Formula & Case & Theory & Remark & Segregation energy from the film's middle (negative if favorable) [eV per Sc] \\
\hline
unsupported (001) nanosheet comprising 6 cationic layers of orthorhombic Pca21-HfO2 & polar axis c, 1×2 cell, with 2 × (OH⁻ added on the positive face and H⁺ added on the negative face), doped with 2 Sc for Hf and 1 O vacancy per 52 Å² cell, dopants in the outermost cation layer at the polarization's positive face & LDA on r²SCAN+rVV10 geometries & the same calculation in r2SCAN+rVV10 missed its lab check & -0.017 \\